Calculated properties

According to PBE, Mo1 S9 W2 (Cmmm, #65) has a heat of formation of -0.09 eV per atom.

At the PBEsol level, As3 B4 Sb1 (Cm, #8) (-1% isotropic strain within the (001) plane) (remark: doubtful) shows a mean high-frequency relative permittivity of 10.33 and a polarization-averaged long-wavelength refractive index of 3.214.

According to GFN1-xTB (tight binding), GaAlP2 (P3m1) has an incompressibility of 68 GPa.

According to PBE, ordered Si0.5Ge0.5 (P3m1, #156) has a volume of 22.0 A^3/atom.

At the PET-OMat-S (machine-learned potential) level, Au1 Co1 Cu2 P2 (Pmn21, #31) shows a lowest ω_opt(Γ) (< 0 if imaginary) of 31.30 1/cm.

At the optB88-vdW level, Cs1 Li1 O1 (P63/mmc, #194) (remark: without LO-TO splitting) shows a maximum zone-center phonon frequency (no LO-TO splitting) of 514 1/cm.

At the optB86b-vdW level, Na1 Nb1 O6 Sb2 (P4mm, #99) (at a pressure of 2 GPa) shows a harmonic mean of the directional hole effective masses of 1.044 m_e.

According to PBEsol, As2 Ga4 P1 Sb1 (Pm, #6) has a volume of 23.4 A^3/atom.

According to PBEsol, Ba2 O6 Pb1 Sn1 (P4/mmm, #123) has an a of 4.204 Å, a c-axis length of 8.418 Å, a ρ of 7.777 g cm⁻³ and an average nearest-neighbour interatomic distance of 2.249 Å.

According to PBEsol, Co4Pt3Pd (Pmmm) (at 16 GPa) has a calculated band-gap energy of 0.00 eV.

According to PBE, H1 Lu1 S1 (P4/nmm, #129) (at the lattice parameters of LaSH) has a harmonic mean of the directional hole effective masses of 0.609 m_e.

At the PBEsol level, Al8 As1 P3 Sb4 (R3m, #160) (uniaxial strain ∥ [11-20]: +2%) (remark: doubtful: the gap is so narrow that the bands may be inverted) shows an electron effective mass of 0.15 m_e.